Calculated properties

a free-standing (101) film of 8 cation layers cut from polar orthorhombic (Pca21) ZrO2, polar axis c, 1×2 cell, with 1 × (OH⁻ added on the positive face and H⁺ added on the negative face) per 74 Å² cell; LDA on r2SCAN+rVV10 geometries (remark: not checked against measurements); energy of the crystal that it was cut from relative to the bulk monoclinic (P21/c) phase 40.1 meV per cation
substrate-free Hf$_{0.5}$Zr$_{0.5}$O$_{2}$ film 6 cation layers thick, cut parallel to the (110) plane of the tetragonal P42/nmc crystal, orientation given in the axes of a 3.6 × 3.6 × 5.2 Å cell, Hf planes alternating with Zr planes, 1 HF per surface, in-plane cell area 26 Å²; PBEsol on r2SCAN+rVV10 geometries (remark: not checked against measurements); energy of the crystal that it was cut from relative to the bulk monoclinic (P21/c) phase 106.6 meV per cation
unsupported 8-cation-layer (101) slab cleaved from ferroelectric o-HfO$_{2}$ (Pca21), polar direction c, O → 2 Cl exchanges at a density of 1 per 36 Å² per surface, face signs follow the as-cut polarization; r2SCAN on r2SCAN+rVV10 geometries (remark: not checked against measurements); energy of the crystal that it was cut from relative to the bulk monoclinic (P21/c) phase 61.7 meV per cation